Computed values

At the PBEsol ΔSCF on HSE06 geometries level, a Ga atom (bonded to 5 O at 1.82 to 2.03 Å; 4.1 Å from the defect's centre; 2.2 Å into the amorphous InGa3Zn2O8 from the interface) at C on O's site with added H (charge +4; spin moment 1 μB; 1.0 Å into the amorphous InGa3Zn2O8 from the interface) in a stack of amorphous HfO<sub>2</sub>/amorphous InGa<sub>3</sub>Zn<sub>2</sub>O<sub>8</sub> heterostructure (remark: atoms' shifts narrowly missed their lab check; one small model of the interface; includes a wider rearrangement of the stack; atoms move off their sites; a lower structure may be missing) shows a ΔE<sub>B</sub>^initial(Ga 2p) vs. the same atom without the defect of 0.51 eV and a final-state relaxation contribution to the Ga 2p BE shift vs. the same atom with no defect of -0.10 eV.